Calculations on an O atom (bonded to 1 Si at 1.64 Å and 2 Ga at 1.94 to 2.10 Å; 0.6 Å into the amorphous SiO2 from the interface at the Ga face (0001) of GaN) in a stack of GaN with SiO2 films on its polar faces with PBEsol ΔSCF on HSE06 geometries (remark: atoms' shifts narrowly missed their lab check; one small model of the interface) yield a core-level O 1s binding-energy shift (relative to the mean line inside the amorphous SiO2) of -0.71 eV, an initial-state part of the O 1s shift (relative to the mean line inside the amorphous SiO2) of 0.58 eV and a final-state (screening) part of the O 1s shift (relative to the mean line inside the amorphous SiO2) of -1.29 eV. Calculations on an O atom (neighbours Ga at 1.88 Å (which has 4 O), Ga at 1.95 Å (5 O), Zn at 2.03 Å (4 O), In at 2.14 Å (5 O)) in amorphous InGaZnO4 (defect-free, melt-quenched sample 8) with LAK ΔSCF on r²SCAN geometries (remark: not checked against measurements; a learned potential made the glass) yield a core-level O 1s binding-energy shift (relative to its element's mean in the defect-free film) of 1.10 eV. With r²SCAN ΔSCF on r²SCAN+rVV10 geometries, we obtain for an O atom (in C3H11HfO3Si; bonded to H and Hf; accepting an H bond from O; one of 2 alike) of the adsorbed product of the step Hf-O-H* + SiMe3(NMe2) → Hf-O-SiMe3* + HNMe2 (earlier: HfCl4 binds at O-H and loses Cl as HCl, then H2O replaces the grafted group's Cl with OH, releasing HCl (three times)) on hydroxylated α-cristobalite SiO2(101) (single silanols, 4.9 OH/nm²) (θ = 0.61 nm⁻²) (remark: not checked against measurements; the product may have lower forms) a core-level O 1s binding-energy shift (relative to O bonded to 2 H in gaseous H2O) of -2.26 eV, an initial-state part of the O 1s shift (relative to O bonded to 2 H in gaseous H2O) of 0.29 eV and a final-state (screening) part of the O 1s shift (relative to O bonded to 2 H in gaseous H2O) of -2.55 eV. With RPBE ΔSCF on r²SCAN+rVV10 geometries, we obtain for an O atom (in ClMoO; bonded to Mo, and to Ru of the surface) of reacted MoOCl4 (split into ClMoO (on Ru) and 3 × Cl (on Ru)) on bare Ru(0001) (coverage 0.99 per nm²) (remark: not checked against measurements; other products may be lower) a core-level O 1s binding-energy shift (relative to O bonded to Mo in gaseous MoOCl4, after adding the adsorbate-free surface's work function) of -4.22 eV.